Calculated properties

Compound & Case & Method & Remark & Result \\
\hline
glassy O$_{0.6}$La$_{0.2}$Al$_{0.2}$ & interstitial O, site-to-site average & HSE06 & this method failed its lab check; a learned potential made the glass & (+1/0) CTL above the VBM 0.97 eV; (+1/0) CTL below the CBM 4.30 eV; (0/−1) CTL above the VBM 2.38 eV; (0/−1) CTL below the CBM 2.88 eV; (−1/−2) CTL above the VBM 1.56 eV; (−1/−2) CTL below the CBM 3.70 eV \\
glassy AlSiO$_x$N$_y$ (Al:Si = 75:25, O:N = 50:50) & - & r²SCAN+rVV10 & a learned potential made the glass & harmonic phonon specific heat at 100 K 0.197 J g⁻¹ K⁻¹; harmonic phonon specific heat at 150 K 0.365 J g⁻¹ K⁻¹; harmonic phonon specific heat at 200 K 0.519 J g⁻¹ K⁻¹; harmonic phonon specific heat at 250 K 0.648 J g⁻¹ K⁻¹; harmonic phonon specific heat at room temperature 0.753 J g⁻¹ K⁻¹; harmonic phonon specific heat at 400 K 0.903 J g⁻¹ K⁻¹ \\